{"formula": "InTeCl", "sg": "#14", "case": "(010) surface plane, Cl termination above In, from the bulk band edges", "xc": "r2SCAN+rVV10", "E_vac − E_CBM [eV]": 4.92}
{"formula": "ZnS0.745Se0.255", "sg": "#216", "case": "configurationally random alloy", "xc": "r2SCAN", "average Zn–Se bond length [Å]": 2.43, "average Zn–S bond length [Å]": 2.34}
{"formula": "ordered Mg0.2Cd0.8S", "sg": "#82", "case": "sulfur-on-cadmium antisite defect", "xc": "r2SCAN+rVV10 with HSE06 band edges", "luminescence band width at 300 K for capture of a hole by the defect with charge -1 [eV]": 0.50}
{"formula": "Ba3SrSb2O9", "sg": "#2", "case": "silicon dopant on an antimony site, site 2i at 0.36 0.69 0.16", "xc": "HSE06", "(0/1-) CTL above the VBM [eV]": 1.58, "(0/1-) CTL below the CBM [eV]": 3.55}
{"formula": "NbRhGe", "sg": "#216", "case": "phosphorus dopant on a germanium site, in the growth that favours it most", "xc": "r2SCAN with HSE06 band edges", "remark": "further charges may be stable", "ΔE_f(q = +1) with the Fermi energy at the VBM [eV]": -0.21, "ΔE_f(q = 0) with the Fermi energy at the VBM [eV]": 1.13}
{"formula": "ordered Ga0.875Al0.125P", "sg": "#216", "case": "carbon dopant on a phosphorus site, site 16e at 0.38 0.38 0.38", "xc": "HSE06", "(0/1-) CTL above the VBM [eV]": 0.07, "(0/1-) CTL below the CBM [eV]": 2.20}
{"formula": "Lu3AlO6", "sg": "#36", "case": "chlorine dopant on an oxygen site, site 4a at 0 0.46 0.71", "xc": "r2SCAN with HSE06 band edges", "number of unpaired spins in charge state +1": 0.00, "number of unpaired spins in charge state 0": 1, "number of unpaired spins in charge state -1": 0.00}
{"formula": "austenite (Fe)", "case": "(100) surface plane, Fe termination above Fe", "xc": "r2SCAN", "vacuum work function [eV]": 4.55, "observed": "Fe (γ, Fm-3m): work function = 4.31 eV (thermionic)"}
{"formula": "Heusler Ni2MnGe", "sg": "#225", "case": "(100) surface plane, a half-occupied layer of Ni termination above MnGe", "xc": "r2SCAN", "site-projected magnetic moment of the outermost Ni atoms [μB]": 0.43}
{"formula": "YWN3", "sg": "#15", "case": "zirconium dopant on an yttrium site, site 4e at 0 0.09 0.25, in the growth that favours it most", "xc": "r2SCAN with HSE06 band edges", "ΔE_f(q = +1) with the Fermi energy at the VBM [eV]": -1.74}
{"formula": "C", "sg": "Fd-3m", "case": "O on C's site next to P on C's site", "xc": "r2SCAN", "(2+/1+) CTL above the VBM [eV]": 0.30, "(1+/0) CTL above the VBM [eV]": 1.50, "(0/1-) CTL above the VBM [eV]": 2.17}
{"formula": "molybdenite (MoS2)", "sg": "#194", "case": "defect pair of a phosphorus dopant on a sulfur site and a titanium dopant on a molybdenum site", "xc": "r2SCAN", "pair binding energy (positive = bound) for P_S^1- + Ti_Mo^0 ⇌ (P_S–Ti_Mo)^1- [eV]": -0.32, "pair binding energy (positive = bound) for P_S^1- + Ti_Mo^1- ⇌ (P_S–Ti_Mo)^2- [eV]": -0.71}